Simulation summary

crystal	space group	system	theory	remark	E_vac − E_CBM [eV]	experiment
zinc-blende CdTe	F-43m	(110) surface, 6.8 Å film	PBE	-	3.82	CdTe (zinc blende, F-43m): electron affinity 4.3 eV
Pt4SeS7	P3m1	sheet, 3 layers	HSE03	doubtful	5.01	-
Y2ScInN4	R-3m	(11-20) face, slab thickness = 8.5 Å	PBE	-	2.86	-
2H delafossite AgAlO2	-	(11-20) face, slab thickness = 7.2 Å	PW91	-	3.69	-
ordered MoTe1.5S0.5	Cm	two-dimensional (2D) nanosheet, 2 monolayers	LDA	doubtful	3.87	-
TlGa3Ge4Te4	Cm	two-dimensional (2D) nanosheet, 2 monolayers	revPBE+D3(BJ)	doubtful	4.28	-
PbF4	I4/mmm	sheet, 3 layers	PBE+D3(BJ)	-	8.41	-
Cd2ZnSeTe2	Imm2	(010) face, slab thickness = 4.3 Å	LDA	-	3.90	-
Bi6Sb2Se11S	-	two-dimensional (2D) nanosheet	PBEsol+D3(BJ)	-	5.20	-
TiSiO4	Cmmm	(010) face, slab thickness = 15.9 Å	PBE	-	6.58	-
wurtzite ZnSe	P6_3mc	(10-10) face, slab thickness = 3.4 Å	PBEsol	-	3.44	ZnSe (F-43m): electron affinity 4.09 eV (300 K)
HfMoN2O2	C2/m	(001) surface, 13.0 Å film	PBEsol	-	5.74	-
Cd2Zn3S3Se2	R3m	(11-20) face, slab thickness = 3.9 Å	LAK	-	3.31	-
IrSbTe	Pca2_1	(100) face, slab thickness = 9.6 Å	r2SCAN	-	4.65	-
Mg2Si	Fm-3m	(110) surface, 11.2 Å film	WC	-	3.74	-
CuInP2Se6	P-31c	two-dimensional (2D) nanosheet, 1-layer-thick film	PBE+D3	-	4.39	-